First-principles data

compound & symmetry & system & functional & remark & result & expt. \\
\hline
CoAg & P-6m2 & -3% biaxial strain in the (11-20) plane & EAM (force field) & - & volume 13.9 Å³ per atom & - \\
trigonal AlGa$_2$In$_3$AsN$_5$ & P3m1 & - & PBEsol & - & volume 15.0 Å³ per atom & - \\
orthorhombic Al$_3$PAs$_2$ & Cmc2$_1$ & -1.5% uniaxial strain along [010] & PET-OMat-S (machine-learned potential) & - & energy relative to the unstrained cell 1.825 meV/atom; uniaxial stress, positive in tension -1.708 GPa & - \\
Li4Ga4SSe7 & P3m1 & - & MACE-MPA-0 (machine-learned potential) & doubtful: it includes the strain energy of another functional's geometry & formation energy -0.65 eV per atom & - \\
hexagonal NbInC$_2$ & P6$_3$mc & -4.5% biaxial strain in the (0001) plane, other dimensions held & PBE & - & calculated smallest direct gap 1.358 eV & - \\
TiCrCo4 & F-43m & -0.75% biaxial strain in the (001) plane & PW91 & - & magnetic moment 1.31 μB per atom & - \\
BaTiO3 & Amm2 & +3% uniaxial strain along [010], other dimensions held & PBEsol & - & mean distance to the nearest neighbour 2.059 Å; shortest distance from Ti to its first shell of neighbours 1.855 Å; longest distance from Ti to its first shell of neighbours 2.240 Å & - \\
trigonal ReMoS$_3$Te & P3m1 & at 2 GPa & SCAN & - & magnetic moment 0.12 μB per atom & - \\
cubic Al$_2$YLuO$_6$ & Fm-3m & - & PW91 & - & electron effective mass 0.45 electron masses & - \\
orthorhombic PbSiO$_4$ & Cmmm & - & SCAN & - & formation energy -1.72 eV per atom & - \\
TaNb2MoCo8 & R3m & +2% biaxial strain in the (0001) plane & PBEsol & - & magnetic moment 0.14 μB per atom & - \\
Sr2ZrRuO6 & P4/mmm & - & PBEsol & not the ground state; doubtful: a missing or small moment may come from starting with too little spin, or none & magnetic moment 0.08 μB per atom & - \\
FeB & Pnma & -1.5% biaxial strain in the (001) plane, other dimensions held & PBEsol & - & magnetic moment 0.54 μB per atom & unstrained FeB (FeB type, Pnma): saturation moment per atom = 0.56 μB (bulk magnetic measurements) \\
monoclinic NbTaZrN$_3$ & C2/c & - & PBE & - & formation energy -1.23 eV per atom & - \\
tetragonal Cd$_2$Ta$_3$Sc$_3$ & P-4m2 & - & PET-OMat-S (machine-learned potential) & without LO-TO splitting & highest zone-center phonon 220 cm⁻¹ & - \\
Ti6CN5 & P2/m & - & CHGNet 0.3.0 (machine-learned potential) & - & volume 9.7 Å³ per atom & - \\
In4PAsSb2 & Cm & - & PET-OMAD-S (machine-learned potential) & - & volume 30.4 Å³ per atom & - \\
tetragonal AlIn$_2$As$_3$ & I-4m2 & on the lattice of In2AlP3 & PBEsol & - & calculated smallest direct gap 0.863 eV & - \\
MgZnSn2O6 & R3 & - & SevenNet-l3i5 (machine-learned potential) & without LO-TO splitting & highest zone-center phonon 597 cm⁻¹ & - \\
rhombohedral SnY$_2$SrO$_6$ & R32 & - & PBE & - & volume 15.6 Å³ per atom & - \\
rhombohedral TiCrSiN & R3m & - & PBEsol & - & density of states within about 0.2 eV of the Fermi level 0.933 states/eV per atom; mean Fermi velocity 2.207 10⁵ m/s; spin polarisation near the Fermi level -3.86 %; largest spin moment on one atom 0.455 μB & - \\
rhombohedral ZrAl$_2$BaO$_6$ & R32 & at 6 GPa & PBE & - & lattice constant a 5.347 Å; lattice constant c 13.12 Å; density 5.806 g/cm³; mean distance to the nearest neighbour 1.996 Å; shortest distance from Zr to its first shell of neighbours 2.072 Å; longest distance from Zr to its first shell of neighbours 2.072 Å & - \\
half-Heusler PtHfGe & F-43m & - & LDA (VWN) & - & hole mass (harmonic mean over directions) 0.314 m_e & - \\
tetragonal HfO$_2$ (hafnium oxide) & P4$_2$/nmc & -1% biaxial strain in the (110) plane & GW (G0W0 from PBE) & - & calculated band gap 6.32 eV & unstrained HfO2 (monoclinic, P21/c): band gap = 5.8 eV \\